Simulation summary

With r²SCAN, we obtain for VMnPd2 (space group P4/mmm, No. 123) a σ_abs/V for a small spherical nanoparticle in water at λ = 400–700 nm of 9.8 μm²/μm³ and a σ_abs/V for a small spherical nanoparticle in water at λ = 700–1350 nm of 4.3 μm²/μm³. With r²SCAN, we obtain for BaNiAuP (space group P4/nmm, No. 129) a σ_abs/V for a small spherical nanoparticle in water at λ = 400–700 nm of 26 μm²/μm³ and a σ_abs/V for a small spherical nanoparticle in water at λ = 700–1350 nm of 7.0 μm²/μm³. Calculations on Sr2InGe2 (space group P4/mbm) with r²SCAN yield a σ_abs/V for a small spherical nanoparticle in water at λ = 400–700 nm of 18 μm²/μm³ and a σ_abs/V for a small spherical nanoparticle in water at λ = 700–1350 nm of 7.1 μm²/μm³. Calculations on Hf2TaBi (space group P4/mmm, No. 123) with r²SCAN yield a σ_abs/V for a small spherical nanoparticle in water at λ = 400–700 nm of 12 μm²/μm³ and a σ_abs/V for a small spherical nanoparticle in water at λ = 700–1350 nm of 4.3 μm²/μm³. Calculations on Hf2Ni3Sn2 (space group R3m, No. 160) with r²SCAN yield a σ_abs/V for a small spherical nanoparticle in water at λ = 400–700 nm of 11 μm²/μm³ and a σ_abs/V for a small spherical nanoparticle in water at λ = 700–1350 nm of 4.3 μm²/μm³. Calculations on Pt3Ga2Sn (space group P2_1/m, No. 11) with r²SCAN yield a σ_abs/V for a small spherical nanoparticle in water at λ = 400–700 nm of 16 μm²/μm³ and a σ_abs/V for a small spherical nanoparticle in water at λ = 700–1350 nm of 5.9 μm²/μm³. Calculations on Sc3NiPt2 (space group P-3m1, No. 164) with r²SCAN yield a σ_abs/V for a small spherical nanoparticle in water at λ = 400–700 nm of 27 μm²/μm³ and a σ_abs/V for a small spherical nanoparticle in water at λ = 700–1350 nm of 6.6 μm²/μm³. Calculations on ScTi3Pd12 (space group P4/mmm, No. 123) with r²SCAN yield a σ_abs/V for a small spherical nanoparticle in water at λ = 400–700 nm of 8.1 μm²/μm³ and a σ_abs/V for a small spherical nanoparticle in water at λ = 700–1350 nm of 1.7 μm²/μm³. With r²SCAN, we obtain for GdPt2In (space group P6_3/mmc, No. 194) a σ_abs/V for a small spherical nanoparticle in water at λ = 400–700 nm of 21 μm²/μm³ and a σ_abs/V for a small spherical nanoparticle in water at λ = 700–1350 nm of 5.9 μm²/μm³. With r²SCAN, we obtain for Ti2Mo3Si4 (space group P21/c) a σ_abs/V for a small spherical nanoparticle in water at λ = 400–700 nm of 15 μm²/μm³ and a σ_abs/V for a small spherical nanoparticle in water at λ = 700–1350 nm of 5.6 μm²/μm³. Calculations on BaCa2LaIr (space group P4/mmm, No. 123) with r²SCAN yield a σ_abs/V for a small spherical nanoparticle in water at λ = 400–700 nm of 26 μm²/μm³ and a σ_abs/V for a small spherical nanoparticle in water at λ = 700–1350 nm of 8.1 μm²/μm³. Calculations on MgRh4B4 (space group P4_2/nmc, No. 137) with r²SCAN yield a σ_abs/V for a small spherical nanoparticle in water at λ = 400–700 nm of 13 μm²/μm³ and a σ_abs/V for a small spherical nanoparticle in water at λ = 700–1350 nm of 5.5 μm²/μm³. With r²SCAN, we obtain for CeIrSi (space group P2_13, No. 198) a σ_abs/V for a small spherical nanoparticle in water at λ = 400–700 nm of 14 μm²/μm³ and a σ_abs/V for a small spherical nanoparticle in water at λ = 700–1350 nm of 4.3 μm²/μm³. Calculations on Ti3Cu4Si2 (space group P-62m, No. 189) with r²SCAN yield a σ_abs/V for a small spherical nanoparticle in water at λ = 400–700 nm of 15 μm²/μm³ and a σ_abs/V for a small spherical nanoparticle in water at λ = 700–1350 nm of 4.0 μm²/μm³. With r²SCAN, we obtain for Pt3Cu3Zn2 (space group Pmmm, No. 47) a σ_abs/V for a small spherical nanoparticle in water at λ = 400–700 nm of 18 μm²/μm³ and a σ_abs/V for a small spherical nanoparticle in water at λ = 700–1350 nm of 4.4 μm²/μm³. With r²SCAN, we obtain for Ti2CuBi3 (space group P-4m2, No. 115) a σ_abs/V for a small spherical nanoparticle in water at λ = 400–700 nm of 9.3 μm²/μm³ and a σ_abs/V for a small spherical nanoparticle in water at λ = 700–1350 nm of 4.4 μm²/μm³. Calculations on Sr3Pd8Ag (space group R3m, No. 160) with r²SCAN yield a σ_abs/V for a small spherical nanoparticle in water at λ = 400–700 nm of 22 μm²/μm³ and a σ_abs/V for a small spherical nanoparticle in water at λ = 700–1350 nm of 5.6 μm²/μm³. Calculations on Y5Pd2Bi (space group I4/mcm, No. 140) with r²SCAN yield a σ_abs/V for a small spherical nanoparticle in water at λ = 400–700 nm of 21 μm²/μm³ and a σ_abs/V for a small spherical nanoparticle in water at λ = 700–1350 nm of 6.5 μm²/μm³. Calculations on Nb2AuSn (space group I4/mmm) with r²SCAN yield a σ_abs/V for a small spherical nanoparticle in water at λ = 400–700 nm of 13 μm²/μm³ and a σ_abs/V for a small spherical nanoparticle in water at λ = 700–1350 nm of 4.9 μm²/μm³. With r²SCAN, we obtain for SnP2 (space group Pa-3, No. 205) a σ_abs/V for a small spherical nanoparticle in water at λ = 400–700 nm of 8.5 μm²/μm³ and a σ_abs/V for a small spherical nanoparticle in water at λ = 700–1350 nm of 4.5 μm²/μm³. With r²SCAN, we obtain for CaPdSn (space group P-62m, No. 189) a σ_abs/V for a small spherical nanoparticle in water at λ = 400–700 nm of 23 μm²/μm³ and a σ_abs/V for a small spherical nanoparticle in water at λ = 700–1350 nm of 5.9 μm²/μm³. With r²SCAN, we obtain for Ca3Cu2Al7 (space group R-3m, No. 166) a σ_abs/V for a small spherical nanoparticle in water at λ = 400–700 nm of 15 μm²/μm³ and a σ_abs/V for a small spherical nanoparticle in water at λ = 700–1350 nm of 4.9 μm²/μm³. With r²SCAN, we obtain for Heusler Ni2FeGa a σ_abs/V for a small spherical nanoparticle in water at λ = 400–700 nm of 16 μm²/μm³ and a σ_abs/V for a small spherical nanoparticle in water at λ = 700–1350 nm of 8.2 μm²/μm³. Calculations on Ag4Zn5 (space group I4/mmm, No. 139) with r²SCAN yield a σ_abs/V for a small spherical nanoparticle in water at λ = 400–700 nm of 15 μm²/μm³ and a σ_abs/V for a small spherical nanoparticle in water at λ = 700–1350 nm of 2.0 μm²/μm³. Calculations on La2PdAu4Ga3 (space group P-4m2, No. 115) with r²SCAN yield a σ_abs/V for a small spherical nanoparticle in water at λ = 400–700 nm of 25 μm²/μm³ and a σ_abs/V for a small spherical nanoparticle in water at λ = 700–1350 nm of 5.1 μm²/μm³. With r²SCAN, we obtain for BaSr (space group P-6m2) a σ_abs/V for a small spherical nanoparticle in water at λ = 400–700 nm of 49 μm²/μm³ and a σ_abs/V for a small spherical nanoparticle in water at λ = 700–1350 nm of 9.6 μm²/μm³. With r²SCAN, we obtain for Zr2CuIn (space group P4/mmm) a σ_abs/V for a small spherical nanoparticle in water at λ = 400–700 nm of 18 μm²/μm³ and a σ_abs/V for a small spherical nanoparticle in water at λ = 700–1350 nm of 5.3 μm²/μm³. With r²SCAN, we obtain for Eu2Zn2P3 (space group C2/m, No. 12) a σ_abs/V for a small spherical nanoparticle in water at λ = 400–700 nm of 7.1 μm²/μm³ and a σ_abs/V for a small spherical nanoparticle in water at λ = 700–1350 nm of 4.4 μm²/μm³. With r²SCAN, we obtain for BaIr2Si2 (space group Fddd, No. 70) a σ_abs/V for a small spherical nanoparticle in water at λ = 400–700 nm of 16 μm²/μm³ and a σ_abs/V for a small spherical nanoparticle in water at λ = 700–1350 nm of 11 μm²/μm³. With r²SCAN, we obtain for Y2Zn2Ga (space group Cmmm) a σ_abs/V for a small spherical nanoparticle in water at λ = 400–700 nm of 17 μm²/μm³ and a σ_abs/V for a small spherical nanoparticle in water at λ = 700–1350 nm of 7.8 μm²/μm³. With r²SCAN, we obtain for Y2Pt4ZnSn3 (space group P-4m2, No. 115) a σ_abs/V for a small spherical nanoparticle in water at λ = 400–700 nm of 21 μm²/μm³ and a σ_abs/V for a small spherical nanoparticle in water at λ = 700–1350 nm of 7.1 μm²/μm³. Calculations on LaAl11 (space group I4_1/amd, No. 141) with r²SCAN yield a σ_abs/V for a small spherical nanoparticle in water at λ = 400–700 nm of 5.6 μm²/μm³ and a σ_abs/V for a small spherical nanoparticle in water at λ = 700–1350 nm of 1.2 μm²/μm³.